| crystal | space group | method | remark | mean altermagnetic spin-splitting energy calculated with the HSE06 hybrid functional [eV] |
|---|---|---|---|---|
| monoclinic Co₃MnF₁₂ | C2/c | a study of an altermagnet's splitting in HSE06 (with r2SCAN's k-mesh correction) | from a coarse k-mesh | 0.005 |